DFT results

Formula & Space group & Theory & Lattice parameter a [Å] & Cell parameter along the b axis [Å] & Cell length c [Å] & Conventional-cell β [deg] \\
\hline
Tm₂Mn₃Sb₃O₁₄ & C2/m & PBE+U & 12.27 & 7.315 & 7.243 & 123.8 \\